Calculated properties

Task: estimate the LC-ωPBE-D3(BJ)/SMD//B3LYP-D4 result for Si-H scission by HF (aq., Si(SiH$_3$)$_3$-H cluster for Si) (extra explicit waters: 2, etchant: 1 M, mechanism: associative) (remark: this method missed its lab check).
Answer: Gibbs free energy barrier at 25 °C (largest rise from the reactants or any preceding minimum) 141.6 kJ/mol and log10 of the Eyring rate constant per bond (s⁻¹) at 25 °C and 1 M etchant -12.0

Q: What does r²SCAN-D4//ωB97X-D3(BJ) give for the gas-phase ion-pair formation e⁻ + Pt(CO)3(CNMe) → Pt(CO)3⁺ + CNMe⁻ (as loosely held pieces) + e⁻ (CNMe: methyl isocyanide) (remark: not checked against measurements)?
A: The thermochemical onset at 0 K is 9.82 eV.